Within r2SCAN+rVV10, the band of the bend of SiH bonded to three Si (6 modes per cell) at the reacting site before the step Cl* + H* → HCl(g) (at two bonded surface atoms (Si-Cl and Si-H)) on (110)-oriented silicon with hydrogen surface termination outside the reaction site (1.3 nm² surface cell) is found to have an ω_harm (intensity-weighted mean) of 627 cm-1 and a harmonic frequency with H replaced by D of 462 cm-1.
The B–Mg complex (B_Si–Mg_Si) in α-quartz silica (#154) (charge -1, C1 symmetry, local vibrational mode: the 3rd highest of 4, in a phonon gap) was studied in RPBE at r2SCAN's lattice (remark: its lab check passed, but had no case like this), where its harmonic frequency equals 895 cm-1.
Within GGA-PBEsol, the band of the rock of NH2 bonded to Si (the 2nd highest in wavenumber of 3 such; one mode per cell) at the reacting site after the step N-H* + Hf(NEtMe)4 → N-Hf(NEtMe)3* + HNEtMe on β-Si3N4(0001) with 6.0 NH2/nm² and 6.0 NH/nm² (1.5 nm² surface cell) (remark: such values missed their lab check in r2SCAN+rVV10; the product may have lower forms; less sure, as it couples to atoms that were held) is found to have a harmonic vibrational frequency of 827 cm-1.
Within r²SCAN, the Si–H complex (Si_Hf–H_i) in polar orthorhombic hafnium oxide (#29) (charge -1, C1 symmetry, local vibrational mode: the highest of 6, mainly a stretch of Si-H) is found to have a harmonic frequency of 2742 cm-1, a harmonic frequency with the defect's H replaced by D of 1971 cm-1 and a wavenumber ν̃ in the harmonic approximation (Si-30 replacing Si-28 on the defect's Si site) of 2739 cm-1.